Computed values

Compound & Space group & Case & Functional & Remark & Result \\
\hline
wurtzite GaN & P63mc & vacancy of Ga next to interstitial F, net spin 1 μB at charge -1 and 0 μB at charge -2 & DD-r²SCAN & such barriers missed their lab check, and real ones can be far lower & classical capture barrier from the configuration-coordinate curves (electron capture at charge -1) 0.20 eV; Marcus capture barrier (electron capture at charge -1) 0.21 eV; Marcus capture barrier (hole capture at charge -2) 0.96 eV \\
diamond cubic Si & Fd-3m & N on Si's site next to Sn on Si's site, net spin 1 μB at charge 0 and 0 μB at charge -1 & DFT (r2SCAN) & such barriers missed their lab check, and real ones can be far lower & classical capture barrier from the configuration-coordinate curves (electron capture at charge 0) 0.02 eV; Marcus capture barrier (electron capture at charge 0) 0.02 eV; Marcus capture barrier (hole capture at charge -1) 0.43 eV \\